First-principles data

## single-silanol-terminated (101) surface of α-cristobalite SiO2 with a hydroxyl density of 4.9 nm⁻², etch step (*NH)2(*O)SiF + HF(g) + H2O(g) → (*NH)2SiF2 + *OH + H2O(g) (HF breaking the Si-O back bond, with H2O as the proton's relay; NH in place of two of the site's O neighbours), 1.63 nm² cell
r²SCAN+rVV10 results
pre-reaction highest occupied energy level of the slab with respect to vacuum: -7.33 eV
energy of the lowest unoccupied state of the initial slab, referenced to vacuum: -1.48 eV
highest occupied energy level of the slab relative to vacuum after the reaction step and removal of any gaseous product: -7.37 eV
position of the slab's lowest empty electronic level after the step and loss of any gaseous product (vacuum level set to zero): -1.50 eV

## GaN(10-10), with one NH2 on each top Ga and one H on each top N, reaction N-H* + SiH3(NiPr2) → N-SiH3* + HNiPr2 (first ligand exchange), 0.99 nm² cell
r²SCAN+rVV10 results
vacuum-aligned highest occupied eigenvalue of the initial slab: -5.09 eV
E_LUMO of the slab vs. vacuum (before the step): -2.53 eV
slab HOMO energy vs. vacuum after reaction (any gas-phase product removed): -5.34 eV
slab ε_LUMO referenced to the vacuum level (after the step, any evolved gas removed): -2.76 eV

## (0001)-oriented beta-Si3N4 with surface concentrations of 6.0 NH2/nm2 and 6.0 NH/nm2, reaction Si-N-H* + Ti(NMe2)4 → Si-N-Ti(NMe2)3* + HNMe2 (next cycle's ligand exchange; following N-H* + SiCl4 → N-SiCl3* + HCl and then N-SiCl3* + NH3 → N-SiCl2(NH2)* + HCl and then N-SiCl2(NH2)* + NH3 → N-SiCl(NH2)2* + HCl and then N-SiCl(NH2)2* + NH3 → N-Si(NH2)3* + HCl; the grafted Si is bonded to one NH of the surface), 1.50 nm² cell
r²SCAN+rVV10 results
vacuum-aligned highest occupied eigenvalue of the initial slab: -4.33 eV
E_LUMO of the slab vs. vacuum (before the step): -0.68 eV
Δμ_z per cell at the TS relative to the surface before reaction (z along the outward normal): -0.24 e Å

## slab of Si(110) whose top-layer atoms are each capped with one H, etch step (*Si)(*SiH)2SiH + I(g) → (*Si)(*SiH)2Si• + HI(g) (I• taking H), 1.25 nm² cell
r²SCAN+rVV10 results
remark: its k-points omit Γ, so the gap may be too wide
pre-reaction highest occupied energy level of the slab with respect to vacuum: -5.31 eV
energy of the lowest unoccupied state of the initial slab, referenced to vacuum: -3.23 eV
highest occupied energy level of the slab relative to vacuum after the reaction step and removal of any gaseous product: -5.07 eV
position of the slab's lowest empty electronic level after the step and loss of any gaseous product (vacuum level set to zero): -3.86 eV